Simulation summary

Within rVV10, an iodine substitutional on tellurium (next to 3 Mo) in MoVS3Te (space group P3m1) (25% I) is found to have an a-axis lattice constant of 3.310 Å, a cell length c of 25.34 Å, an average bond length at the dopant site (3 nearest neighbors) of 2.869 Å and a ΔV/V (per-atom volumes) of 0.123 %.
In experiments on CuInS2 (I-42d), the ionisation energy is 5.05 eV. Within DFT (PBEsol), the (010) surface plane of CuInS2 (space group Pna21) (7.7 Å film) is found to have an IP of 5.19 eV.
Cu4Hg2SnPbSe8 (space group Imm2) was studied in DFT (PBEsol), where its volume per atom equals 24.8 Å^3/atom.
The (010) surface plane of SnGeSeTe (space group Cc) (8.4 Å film) was studied in DFT (PBEsol), where its conduction band minimum below the vacuum level equals 4.16 eV.
The (010) surface of Nb3WMo2 (space group Cm) (9.6 Å film) was studied in DFT (PBEsol), where its N(E) within ~0.2 eV of EF equals 1.092 states/eV per atom.
Within DFT (PBEsol), V substituting for Cr in MgCrPd6 (space group Pmmm) (1 in 4) is found to have a substitution energy of -1.09 eV.
A neutral fluorine interstitial defect in In3AlP3As (space group Cm) (32-atom cell, from the pure elements) was studied in DFT (LDA) (remark: doubtful: it includes the strain energy of another functional's geometry), where its formation energy E_f equals -2.84 eV.
NaFeF3 (space group Pnma) was studied in WC, where its net spin moment equals 0.80 μB per atom.
Pd4As (space group P-421c) was studied in PET-OMat-S (machine-learned potential), where its formation energy equals -0.29 eV atom⁻¹.
Within DFT (PBEsol), Hf4CN3 (space group P-3m1) is found to have a bulk modulus B0 of 266 GPa.
Sc2ZrNiCu2Al3 (space group Amm2) was studied in vdW-DF3-opt1, where its volume per atom equals 15.9 Å^3/atom.
LaCoIr (space group Imma) was studied in DFT (LDA) (remark: doubtful: it includes the strain energy of another functional's geometry), where its formation energy equals -0.39 eV atom⁻¹.
Ta4Ir4Al7Pb (space group I4/mmm) (middle pair) was studied in r2SCAN+SOC, where its N(E) within ~0.4 eV of EF equals 0.324 states/eV per atom.
The (100) surface of K3H2F (space group Immm) (5.8 Å film) was studied in DFT (PBEsol), where its IP equals 3.43 eV.
Ta3WAl12 (space group Immm) was studied in DFT (r2SCAN), where its formation energy equals -0.32 eV atom⁻¹.
La3Y5S8 (space group R-3m) was studied in DFT (LDA), where its N(E) within ~0.4 eV of EF equals 0.514 states/eV per atom.